Calculated properties

In-Ga-O in the amorphous phase (In:Ga at. ratio 3:1), O atom (bonded to 3 In at 2.09 to 2.21 Å), quenched, defect-free, sample ID 3
functional: r2SCAN with semicore states
remark: such values missed their lab check; a learned potential made the glass
¹⁷O quadrupolar coupling constant C_Q: 4.82 MHz